DFT results

Calculations on Cs2P2S6 (Immm) with r²SCAN yield a magnetic moment per atom of 0.00 Bohr magnetons per atom.